DFT results

Be4Te3Se in Amm2, +2% biaxial strain in the (010) plane
functional: GFN1-xTB (tight binding)
total energy per atom referenced to zero strain: 8.347 meV atom⁻¹
avg. in-plane stress (+ = tension): 3.042 GPa

Y2CN2O2 in #194, under uniaxial strain of +0.75% in the [0001] direction
functional: r2SCAN
total energy per atom referenced to zero strain: 0.471 meV atom⁻¹
σ (uniaxial, tension positive): 1.448 GPa

zinc-blende SiGe, under uniaxial strain of +2.4% in the [001] direction
functional: MS2
total energy per atom referenced to zero strain: 4.768 meV atom⁻¹
σ (uniaxial, tension positive): 2.956 GPa

Mg5ZnO6 in #164, (0001) plane strained biaxially by +0.75%
functional: rigid-ion Morse (force field)
total energy per atom referenced to zero strain: 1.145 meV atom⁻¹
avg. in-plane stress (+ = tension): 2.558 GPa

Al3BN4 in #215, (110) plane strained biaxially by -0.5%
functional: MS0
total energy per atom referenced to zero strain: 0.982 meV atom⁻¹
avg. in-plane stress (+ = tension): -2.777 GPa

γ-Ge3N4 in Fd-3m, +2% uniaxial strain along [001]
functional: rMS-RPBEl
total energy per atom referenced to zero strain: 1.510 meV atom⁻¹
σ (uniaxial, tension positive): 4.470 GPa

GeSi3 in #115, (001) plane strained biaxially by +1.5%
functional: GFN1-xTB (tight binding)
total energy per atom referenced to zero strain: 3.809 meV atom⁻¹
avg. in-plane stress (+ = tension): 1.772 GPa

BSiPN4 in #146, (10-10) plane strained biaxially by +4.5%
functional: PET-MAD-S 1.6+D3(BJ) (machine-learned potential)
total energy per atom referenced to zero strain: 64.50 meV atom⁻¹
avg. in-plane stress (+ = tension): 18.65 GPa

zinc-blende BeTe, under uniaxial strain of +0.75% in the [001] direction
functional: MACE-MPA-0 (machine-learned potential)
total energy per atom referenced to zero strain: 0.264 meV atom⁻¹
σ (uniaxial, tension positive): 0.492 GPa

CdHg5S2Se4 in P1, +1% biaxial strain in the (001) plane, other dimensions held
functional: PBEsol
total energy per atom referenced to zero strain: 2.020 meV atom⁻¹
avg. in-plane stress (+ = tension): 1.151 GPa

MgZn3S2Se2 in R3m, +1% uniaxial strain along [0001], other dimensions held
functional: PBEsol
total energy per atom referenced to zero strain: 0.812 meV atom⁻¹
σ (uniaxial, tension positive): 1.201 GPa

ZrSn2S5Se in #156, (0001) plane strained biaxially by +0.8%
functional: LDA
total energy per atom referenced to zero strain: 1.361 meV atom⁻¹
avg. in-plane stress (+ = tension): 1.235 GPa